First-principles data

Q: What does r2SCAN ΔSCF on r2SCAN+rVV10 geometries give for a Cl atom (bonded to Ta; accepting an H bond from O; one of 3 alike) of intact adsorbed TaCl5 on amorphous HfO2 with 6.7 OH per nm² (coverage 0.84 per nm²) (remark: its lab check passed, but had no case like this; one small patch, and a learned potential made the glass; a bond of the surface opens)?
A: The BE(Cl 2p3/2) relative to E_vac of the surface prior to adsorption (single-line experimental calibration) is 202.99 eV.

Task: estimate the LDA result for rutile TiO2 with 1 Mg for Ti and 1 O vacancy in 8 formula units (lowest arrangement found, (001) film at 0% biaxial strain, space group Cm, the ideal rutile cell's axes a ≤ b) (remark: the same calculation in r2SCAN+rVV10 missed its lab check; the cell is polar, so this may be a frozen ferroelectric's response; r2SCAN+rVV10 missed a lab check of how strain shifts anatase's soft mode; undoped rutile TiO2 comes out much too soft).
Answer: soft phonon frequency for polarization along a 91 1/cm, polar soft-mode frequency ωSM along b 91 1/cm, ω_soft (E ∥ c) 120 1/cm, fractional soft-mode contribution to ε_ion along a 0.12, ratio of the soft-mode dielectric strength to the ionic permittivity along b 0.12 and fraction of the c-axis ionic permittivity due to the soft mode 0.11

Q: What does ωB97X-D3(BJ) give for the transition state of the gas-phase abstraction Ni(EtCp)2 + H → Ni(cyclo[C(CH2CH2)CHCHCHCH])(EtCp) + H2 (S = 1/2 pathway) (remark: spin-contaminated)?
A: The imaginary-mode wavenumber (magnitude) is 1328 1/cm, the net charge of the first reactant fragment from Hirshfeld population analysis is 0.03 e and the net spin population on the first reactant fragment is 1.36.

Task: estimate the PBEsol result for perovskite-phase SrHfO3 with 2 lanthanum substituted for strontium and 1 strontium vacancy for every 8 formula units (most favorable arrangement found, cell and ions relaxed, space group Pm, pseudo-cubic axes with a ≤ b ≤ c, monodomain fixed-strain response at 0 K) (remark: not checked against measurements).
Answer: large-signal εr (E ∥ b, ±1 MV/cm) 31.5, ΔPb at 1 MV/cm (stiffer polarity) 2.66 μC/cm², stored energy density U under an electric field of 1 MV/cm in the less polarizable sense along b 1.32 J/cm³, field-induced polarization at 1 MV/cm along b in the softer sense 2.74 μC/cm² and stored energy density at 1 MV/cm along the b axis for the softer field polarity 1.38 J/cm³